Simulation summary

the reaction NiF2* → NiF* + F* on Ni/Si-terminated NiSi(010) (axes b < a < c) | optB88-vdW//rev-vdW-DF2 (remark: this method puts whole depositions too far uphill) | reaction energy at infinite separation of the adsorbed species: -1.49 eV
the reaction CH2C* → CH2* + C* on Ir(100) | RPBE//rev-vdW-DF2 (remark: not checked against measurements) | reaction energy at infinite separation of the adsorbed species: -0.08 eV
dissociation step *CCHCHCC → *CHCHCC + *C on the (110) facet of RuAl terminated by both Al and Ru | RPBE//rev-vdW-DF2 (remark: not checked against measurements) | reaction energy at infinite separation of the adsorbed species: 0.20 eV
bare Rh(111), reaction BH3 → BH2* + H* (dissociative adsorption), 0.99 nm² cell | rev-vdW-DF2//r²SCAN+rVV10 (remark: not checked against measurements; its electronic state is in doubt; other bonds change too; r2SCAN+rVV10's magnetism here may be an artefact) | overall reaction energy, from the separated reactants to the product: -2.76 eV
hydroxylated m-HfO2(001) with 7.6 bridging OH per nm², reaction O-H* + O-Ta(NMe2)4* → (O)2Ta(NMe2)3* + HNMe2 (later ligand exchange; following O-H* + Ta(NMe2)5 → O-Ta(NMe2)4* + HNMe2; the grafted Ta is bonded to two O and one OH of the surface), A_cell = 1.06 nm² | rev-vdW-DF2//r²SCAN+rVV10 (remark: not checked against measurements) | ΔE_rxn to the separated products at the best site found: -0.70 eV | energy change to the adsorbed products, before desorption: -0.87 eV
Ge(111), with one H on each top Ge atom, etch step (*Ge)GeBr3 + Br(g) → *Ge• + GeBr4(g) (Br• breaking the last Ge-Ge back bond; once the site has reacted with 2 HBr), 1.25 nm² cell | rev-vdW-DF2//r²SCAN+rVV10 (remark: not checked against measurements; its electronic state is in doubt; without the halogen atom's spin-orbit coupling) | reaction energy ΔE = E(separated products) − E(separated reactants): -1.44 eV | reaction energy from the separated reactants to the adsorbed products, before desorption: -1.84 eV
reaction Al(acac)I2* → AlI2* + acac* on Al/Cu-terminated η2-CuAl(001) (axes b < c < a), acac: acetylacetonate | RPBE//rev-vdW-DF2 (remark: this method puts whole depositions too far uphill) | reaction energy at infinite separation of the adsorbed species: -0.03 eV
2×2 In adatom structure of clean InN(0001), reaction GeH4(g) → GeH3* + H* (dissociative adsorption; GeH3 goes to the In rest atom and H to the In adatom) at an adatom and the nearest rest atom (bare In and bare In), in-plane supercell area 1.30 nm² | rev-vdW-DF2//r²SCAN+rVV10 (remark: not checked against measurements; its electronic state is in doubt; the path was followed in a higher electronic state) | overall reaction energy, from the separated reactants to the product: -1.14 eV
α-quartz SiO2(0001) with a silanol number of 9.7 OH/nm² (all geminal), etch step (*O)SiF3 + H(g) → *OH + SiF3(g) (H• breaking the last Si-O back bond, from the O side; once the site has reacted with 1 HF), A_cell = 1.44 nm² | RPBE//r²SCAN+rVV10 (remark: not checked against measurements) | reaction energy ΔE_r (free reactants → free products): -0.43 eV
dissociation of adsorbed SiH4 into SiH3* and H* on Si-terminated Mo3Si(110) bearing 3.0 CO per nm², slab cell with a surface area of 1.35 nm² | rev-vdW-DF2 (remark: not checked against measurements) | reaction energy at infinite separation of the adsorbed species: 0.11 eV
CH3OH* → CH3O* + H* on Ru(0001) precovered with 2.0 CH2CHCHCH2/nm², slab cell with a surface area of 1.02 nm² | optB88-vdW//rev-vdW-DF2 (remark: not checked against measurements) | reaction energy at infinite separation of the adsorbed species: -0.65 eV
the reaction CH3CHCH2* → CH3CCH2* + H* on Al-terminated Ni2Al3(10-11) | rev-vdW-DF2 (remark: not checked against measurements) | reaction energy at infinite separation of the adsorbed species: 0.43 eV
hydroxylated α-Al2O3(0001) (15.3 bridging OH nm⁻²), reaction O-H* + (O)2Zr(NMe2)2* → (O)3Zr(NMe2)* + HNMe2 (later ligand exchange; following O-H* + Zr(NMe2)4 → O-Zr(NMe2)3* + HNMe2 and then O-H* + O-Zr(NMe2)3* → (O)2Zr(NMe2)2* + HNMe2; the grafted Zr is bonded to two O and one OH of the surface), A_cell = 1.37 nm² | r²SCAN+rVV10 (remark: not checked against measurements) | energy of reaction including desorption of the gaseous product: 0.11 eV | energy change to the adsorbed products, before desorption: -0.91 eV | desorption energy of the gas-phase product: 1.02 eV
reaction Ni(iPr-dad)2* → Ni(iPr-dad)* + iPr-dad* on Al-terminated NiAl(100), iPr-dad: 1,4-diisopropyl-1,4-diazabutadiene | r²SCAN+rVV10//rev-vdW-DF2 (remark: this method puts whole depositions too far uphill) | reaction energy at infinite separation of the adsorbed species: -4.19 eV
pristine InP(110) surface, etch step (*P)2(*PH)InCl → the surface without it + InCl(g) (InCl leaving; once the site has reacted with 1 HCl), 1.47 nm² slab cell | HSE06-D3(BJ)//r²SCAN+rVV10 (remark: not checked against measurements) | ΔE_rxn including desorption of the products: 3.22 eV
Si(100)-(2×1), with one Cl on each dimer atom, etch step (*Si)2SnCl2 + Cl2(g) → (*Si)SnCl3 + *SiCl (Cl2 breaking the Sn-Si back bond; once the site has reacted with 1 Cl2; Sn in place of the reacting Si atom), 1.18 nm² cell | RPBE//r²SCAN+rVV10 (remark: not checked against measurements; includes the strain of a crowded layer; other bonds change too) | energy of the product state with respect to the non-interacting reactants: -1.75 eV